Simulation summary

Mo5W (space group P4/mmm), neutral interstitial C, 24-atom cell, Mo-rich growth conditions / PET-OMAD-S (machine-learned potential) / defect formation enthalpy ΔH_f: 1.6 eV
AlB2-type magnesium diboride, neutral interstitial H, 24-atom cell, B-rich growth conditions / MACE-MPA-0 (machine-learned potential) / defect formation enthalpy ΔH_f: 0.6 eV
Mg7Li (space group P-6m2), neutral Mg antisite on the Li site, +0.5% biaxial (0001) strain, 48-atom supercell, Li-rich conditions / DFT (PBEsol) / defect formation enthalpy ΔH_f: 0.1 eV
NbW2MoS8 (space group P3m1), neutral S vacancy (site 5 of 8), 36-atom cell, from the pure elements / r2SCAN+D3(BJ) / defect formation enthalpy ΔH_f: 3.4 eV
In7AlAs6Sb2 (space group Pm), neutral As vacancy (site 6 of 6), 32-atom cell, from the pure elements / r2SCAN+D3(BJ) (remark: doubtful: it includes the strain energy of another functional's geometry) / defect formation enthalpy ΔH_f: 2.7 eV
ZnMgO2 (space group R-3m), neutral interstitial Li, 28-atom cell, chemical potentials of the pure elements / DFT (PBE) / defect formation enthalpy ΔH_f: 2.6 eV
Al3Rh2Ir (space group Cmmm), neutral Rh antisite on the Al site (next to 2 Ir and 6 Rh), 24-atom cell, chemical potentials of the pure elements / DFT (r2SCAN) (remark: doubtful: it includes the strain energy of another functional's geometry) / defect formation enthalpy ΔH_f: 3.2 eV
IrPdGe (space group P4/nmm), neutral Ge-on-Pd antisite, 24-atom cell, from the pure elements / DFT (PBEsol) (remark: doubtful: the cell's symmetry or starting geometry may have kept it from a lower structure) / defect formation enthalpy ΔH_f: -0.4 eV
Mo2SSeTe2 (space group P3m1), neutral interstitial Cu, 24-atom cell, chemical potentials of the pure elements / PBE+D3(BJ) / defect formation enthalpy ΔH_f: 1.3 eV
Zr3MoC4 (space group R-3m), neutral Mo-on-Zr antisite (site 1 of 2), 32-atom cell, from the pure elements / DFT-LDA (remark: doubtful: it includes the strain energy of another functional's geometry) / defect formation enthalpy ΔH_f: 2.3 eV
In6P3AsSb2 (space group P3m1), neutral vacancy on the Sb sublattice (site 2 of 2), 36-atom cell, chemical potentials of the pure elements / DFT (PBE) (remark: doubtful) / defect formation enthalpy ΔH_f: 1.5 eV
AlIn2Sb3 (space group P3m1), neutral In antisite on the Al site, 24-atom cell, chemical potentials of the pure elements / PBE+D3 / defect formation enthalpy ΔH_f: 0.0 eV
In2GaAl2P5 (space group Cm), neutral Al interstitial, 30-atom cell, from the pure elements / DFT (PBEsol) (remark: doubtful) / defect formation enthalpy ΔH_f: 3.1 eV
InSc2YN4 (space group R3m), neutral Y antisite on the Sc site (site 1 of 2), 32-atom cell, chemical potentials of the pure elements / PET-OMat-S+D3(BJ) (machine-learned potential) / defect formation enthalpy ΔH_f: 0.5 eV
SnGe3 (space group P3m1), neutral Ge-on-Sn antisite (site 1 of 2), 32-atom cell, Sn-rich / PET-MAD-S 1.6 (machine-learned potential) / defect formation enthalpy ΔH_f: -0.4 eV
Zn3HgMgS5 (space group Cm), neutral Mg antisite on the Zn site (site 2 of 3), 30-atom cell, chemical potentials of the pure elements / PET-OMat-S (machine-learned potential) / defect formation enthalpy ΔH_f: -1.3 eV
Ni3Al5 (space group C2/m), neutral Ni vacancy (site 1 of 2), 32-atom cell, Al-rich / DFT (PBE) (remark: doubtful: it includes the strain energy of another functional's geometry) / defect formation enthalpy ΔH_f: 0.9 eV
TiZrHfN3 (space group Imm2), neutral Ti antisite on the Hf site, 30-atom cell, chemical potentials of the pure elements / PET-OMAD-S (machine-learned potential) / defect formation enthalpy ΔH_f: 0.1 eV
CsCl-type HgLi, neutral Li antisite on the Hg site, 32-atom cell, Hg-rich growth conditions / SevenNet-l3i5 (machine-learned potential) / defect formation enthalpy ΔH_f: 0.9 eV
PtSSe, neutral S antisite on the Se site in a sheet, 36-atom cell, chemical potentials of the pure elements / PET-OMat-S (machine-learned potential) / defect formation enthalpy ΔH_f: -0.1 eV
L-SbOF (space group Pnma), neutral F vacancy, 24-atom cell, from the pure elements / SevenNet-0+D3(BJ) (machine-learned potential) / defect formation enthalpy ΔH_f: 3.9 eV
ilmenite-type magnesium metagermanate (space group R-3), neutral vacancy on the O sublattice, 40-atom cell, chemical potentials of the pure elements / WC (remark: doubtful: it includes the strain energy of another functional's geometry) / defect formation enthalpy ΔH_f: 4.8 eV
aluminium sulphide (space group R-3c), neutral S antisite on the Al site, 30-atom cell, S-rich growth conditions / DFT-LDA (remark: doubtful: it includes the strain energy of another functional's geometry) / defect formation enthalpy ΔH_f: 1.8 eV
AlInPAs (space group R3m), neutral In antisite on the P site, 28-atom cell, chemical potentials of the pure elements / MACE-MPA-0 (machine-learned potential) / defect formation enthalpy ΔH_f: 2.4 eV
K5Cl3Br2 (space group C2/m), neutral K interstitial, 30-atom cell, chemical potentials of the pure elements / PET-OMat-S (machine-learned potential) / defect formation enthalpy ΔH_f: 1.5 eV
lithium chloride (space group Immm), neutral Cl interstitial, +1.5% biaxial (110) strain, 54-atom supercell, Cl-rich conditions / WC (remark: doubtful) / defect formation enthalpy ΔH_f: 2.2 eV
TiZrN2 (space group R-3m), neutral N interstitial, 28-atom cell, chemical potentials of the pure elements / DFT (PBEsol) / defect formation enthalpy ΔH_f: 3.7 eV
Ga2PAs (space group P3m1), neutral As interstitial, 36-atom cell, chemical potentials of the pure elements / MACE-MPA-0 (machine-learned potential) / defect formation enthalpy ΔH_f: 2.6 eV
aluminium antimonide (space group P3m1), neutral vacancy on the Al sublattice, -0.75% biaxial (0001) strain, 36-atom supercell, Al-rich conditions / DFT (r2SCAN) (remark: doubtful: it includes the strain energy of another functional's geometry) / defect formation enthalpy ΔH_f: 2.8 eV
Ta2AsP (space group Imm2), neutral vacancy on the As sublattice, 36-atom cell, chemical potentials of the pure elements / SevenNet-0 (machine-learned potential) / defect formation enthalpy ΔH_f: 2.3 eV
ZnMg3O4 (space group R-3m), neutral vacancy on the Mg sublattice (site 1 of 2), 32-atom cell, chemical potentials of the pure elements / DFT (PBE) (remark: doubtful: it includes the strain energy of another functional's geometry) / defect formation enthalpy ΔH_f: 7.8 eV
WSSe, neutral Se-on-S antisite in a sheet, 36-atom cell, from the pure elements / DFT (PBE) / defect formation enthalpy ΔH_f: 0.3 eV